Crystal & Method & Remark & Thermochemical onset at 0 K [eV] \\
\hline
gas-phase dissociative electron attachment e⁻ + InMe(OAc) → In(OAc)⁻ + CH3 & PBE0-D3(BJ)//ωB97X-D3(BJ) & not checked against measurements & 0.46 \\
e + MoO$_2$(OH) → O + MoO(OH)+ + 2e (dissociative ionization, gas phase) & B2GP-PLYP-D3(BJ)//ωB97X-D3(BJ) & not checked against measurements & 14.38 \\
electron-impact cracking of GeH(NH$_2$)$_3$ gas to GeH(NH$_2$)$_2$⁺ + NH$_2$ + 2e⁻ & CCSD(T)//ωB97X-D3(BJ) & not checked against measurements & 10.02 \\
gas-phase dissociative electron attachment e⁻ + Ti(NEtMe)4 → Ti(NEtMe)3 + NEtMe⁻ & PBE0-D3(BJ)//ωB97X-D3(BJ) & not checked against measurements & 2.76 \\
the gas-phase ion-pair formation e⁻ + Si(CH2SiMe3)Cl3 → SiCl3⁻ + CH2SiMe3⁺ (rearranged) + e⁻ & PBE0-D3(BJ)//ωB97X-D3(BJ) & not checked against measurements & 7.52 \\
electron-impact cracking of Ni(PF$_3$)$_4$ gas to Ni(PF$_3$)$_3$⁺ + PF$_3$ + 2e⁻ & B2GP-PLYP-D3(BJ)//ωB97X-D3(BJ) & not checked against measurements; the double hybrid and the other functionals disagree & 11.37 \\
gas-phase negative ion formation via e⁻ + CFClI → CFCl + I⁻ & r2SCAN-D4//ωB97X-D3(BJ) & not checked against measurements & -1.47 \\
the gas-phase ion-pair formation e⁻ + AlH3(OMe2) → AlH2(OMe2)⁺ + H⁻ + e⁻ & CCSD(T)//ωB97X-D3(BJ) & not checked against measurements & 8.23 \\